DFT results

harmonic transition-state theory on rev-vdW-DF2 predicts that the reaction Rh(EtCp)(CO)2* + H* → Rh(CO)2* + EtCpH* on Rh(111) precovered with 10.2 H per nm² (1.57 nm² cell, EtCpH: 1-ethylcyclopentadiene) (remark: this method missed its lab check on clean surfaces' barriers; the barrier may be too high, as the path starts above the reactants' lowest state; may be too fast, as any rise to the separated fragments isn't counted) has a log10 of the forward rate constant in s⁻¹ at 200 °C, per site at unit coverages of -5.8, a log10 of the forward rate constant in s⁻¹ at 300 °C, per site at unit coverages of -2.4 and a log10 of the forward rate constant in s⁻¹ at 400 °C, per site at unit coverages of 0.0. DFT-HSE06 predicts that an interstitial H atom near the interface of Al0.5Ga0.5N strained in-plane to GaN(0001) (depth 6.3 Å in Al0.5Ga0.5N from interface 1, GaN Ga-face (0001) contacting Al0.5Ga0.5N, coordination 1 Ga + 1 N (q = +1) and 2 Al + 1 Ga (q = -1)) (remark: one site in one model; the H stays a proton, with its electrons on the stack's own atoms) has a total spin magnetization in charge state 0 of 1 μB, a shortest bond length of the H atom, to N, charge state 0 of 1.063 Å, an atomic charge of H in the intrinsic atomic orbital basis, charge state 0 of 0.19 e and a highest Hirshfeld atomic spin density, on Ga, q = 0 of 0.32 μB. DFT-r2SCAN predicts that F on O's site next to a vacancy of O in rutile TiO2 (P42/mnm) (charge +3, atom: Ti with 4 O at 1.76 to 1.91 Å and 1 F at 2.07 Å, 2.1 Å from the defect) has a ground-state q_Bader(Ti) of 2.27 e and a change in Ti Bader charge relative to the perfect crystal of -0.07 e. RPBE gives a Ni monomer at a close-packed step on Au(100) (remark: the same calculation in r2SCAN+rVV10 missed its lab check on barriers) an activation energy for adatom hopping on the upper terrace of 0.900 eV, an Ea for hopping along the step foot of 0.565 eV, an activation energy for hopping down over the step edge, starting at the upper edge of 1.023 eV, an Ehrlich-Schwoebel (ES) barrier, hopping mechanism, as descent saddle minus terrace saddle of 0.094 eV, an activation energy for step descent via the exchange mechanism, starting at the upper edge of 0.123 eV and a ΔEES for the exchange mechanism, ETS(descent) − ETS(terrace) of -0.806 eV. DFT-r2SCAN gives Ca incorporated on the Al sublattice neighboring Mg incorporated on the Al sublattice (CaAl–MgAl) in corundum (aluminum oxide) (ground-state configuration in each charge state) (remark: not checked against measurements) a relaxation volume in charge state 0 of 18.0 Å3, a slope of the defect formation energy versus biaxial strain in the (001) plane (tensile positive) for charge state 0 of -479 meV/%, a strain derivative of the defect formation energy for uniaxial stress along [100] (tensile strain positive), charge state 0, minimum over defect orientations of -228 meV/% and a strain derivative of the defect formation energy for uniaxial stress along [100] (tensile strain positive), charge state 0, maximum over defect orientations of -122 meV/%. LAK on r2SCAN geometries predicts that BP (space group F-43m) doped with C to 1.3×10²¹ cm⁻³ (3.12% substitution of P) (periodic charge-neutral doping, pristine r2SCAN lattice constants, SOC not included) (remark: not checked against measurements) has a calculated Eg (undoped host) of 1.768 eV. DFT-r2SCAN predicts that an O atom (bonded to 2 Ga and 1 Zn; 4.00 Å from the defect) at interstitial H (charge +1; as a hydroxyl; nearest metals Ga at 2.4 Å, Zn at 2.7 Å, Ga at 2.8 Å, Zn at 2.8 Å and Ga at 3.4 Å) in non-crystalline Ga-Zn oxide of metal composition Ga:Zn = 1:1 (remark: not checked against measurements; a learned potential made the glass; without the cell's charged background, about 0.2 eV higher per unit of positive charge; with the core hole its sign may differ) has an initial-state oxygen 1s core-electron binding energy minus its mean value in the film without defects of 0.18 eV and an O 1s binding energy shift without final-state effects, relative to the same atom in the absence of the defect of -0.03 eV. DFT (LDA) gives a perovskite superlattice with SrZrO3 and BaZrO3 layered parallel to the (111) plane (alternating 3 and 1 cation planes, zero stress) (remark: not checked against measurements) an energy with respect to 0.75 SrZrO3 + 0.25 BaZrO3 in their perovskite phases of 39.6 meV per formula unit. ωB97M-V//r2SCAN+rVV10 predicts that OH adsorbed on hydroxylated tetragonal SrTiO3(001), SrO-ended, with 3.3 OH that bridge two Sr and 3.3 lattice OH per nm² (coverage 0.83 × 10¹⁴ cm⁻², molecular state) (remark: not checked against measurements; the real surface's reconstruction is left out; the surface is metastable, as it has a lower form) has an Ead (negative values indicate attraction to the surface) of -1.14 eV. HSE06-D3(BJ)//r2SCAN+rVV10 with a ωB97M-V cluster correction gives the reaction GeCl2(g) → GeCl2* (addition to dangling bonds; the Ge atom bridges the two sites) at two bonded surface atoms (bare Ge and bare Ge) on H-covered Ge(110) surface, apart from the reacting sites (1.36 nm² supercell) (remark: r2SCAN+rVV10 missed its lab check on barriers; a barrierless path may exist; a lower path may exist) an activation barrier relative to the adsorbed state of 0.25 eV, an apparent barrier referenced to separated reactants of -0.57 eV and a backward reaction barrier of 0.19 eV. DFT-HSE06 gives a regular O atom (as a self-trapping site) near the interface of amorphous Al2O3 on amorphous InGa3Zn2O8 (at a depth of 5.8 Å in amorphous InGa3Zn2O8 from interface 1, with 1 Ga and 2 In nearest neighbors) (remark: one site in one model; shallow levels aren't counted) a charge state stable throughout the band gap of amorphous InGa3Zn2O8 of 0.00 e. transition-state theory with Eckart tunneling on PW6B95-D3(BJ)//ωB97X-D3(BJ) gives the gas-phase silylation Ir(hfac)(CO)2 + Si2H6 → Ir(SiH3)(CO)2 + SiH3OC(CF3)(CHC(CF3)(O)) (hfac: hexafluoroacetylacetonate) (remark: not checked against measurements) a log10(k∞/cm³ molecule⁻¹ s⁻¹) at 100 °C of -25.4, a log10(k∞/cm³ molecule⁻¹ s⁻¹) at 200 °C of -23.2, a log10(k∞/cm³ molecule⁻¹ s⁻¹) at 300 °C of -21.7 and a log10(k∞/cm³ molecule⁻¹ s⁻¹) at 400 °C of -20.7.